When a Si atom (bonded to 2 H, and to 2 O and 2 Hf of the surface) of intact adsorbed SiH2 on a-HfO₂ functionalized with OH at 6.7 groups/nm² (areal coverage of 0.84 per square nanometer) is calculated with r2SCAN on r2SCAN+rVV10 geometries (remark: one small patch, and a learned potential made the glass; at best metastable, as a reacted form is lower; a bond of the surface opens), the Q_Bader of Si (ground state) is 1.97 e, the Bader charge on Si in the core-hole state, including the charge of the hole is 1.51 e and the increase in the adsorbate's Bader electron population with the core hole (an overestimate of the charge transfer) is 0.78.